DFT results

amorphous Si3N4 with 4.3 NH2 and 4.3 NH per nm², etch step (*N)2SiF2 + HF(g) + NH3(g) → (*N)SiF3 + *NH + NH3(g) (HF breaking the Si-N back bond, with NH3 as the proton's relay; once the site has reacted with 1 HF), at the Si that starts bonded to F at 1.59, F at 1.61, N at 1.73 and N at 1.75 Å, whose 1.75 Å bond breaks, 1.16 nm² cell; HSE06-D3(BJ)//r2SCAN+rVV10 (remark: r2SCAN+rVV10 missed its lab check on barriers; a lower path may exist; a proton is already shared or passed in the adsorbed state; its edge-sharing tetrahedra may be unusually reactive; one patch of a glass that a learned potential made; one site of one small amorphous model; the surface is metastable, as it has a lower form); activation barrier (from the adsorbed state): 1.52 eV
α-germanium, O interstitial defect paired with substitutional P, at the measured lattice, charge +1, Cs symmetry, local vibrational mode: the highest of 4, shared by the defect's O and P; r²SCAN; harmonic wavenumber: 986 cm-1; harmonic wavenumber (64-site cell, one k-point): 983 cm-1; harmonic wavenumber (¹⁸O in place of ¹⁶O at the defect's O): 944 cm-1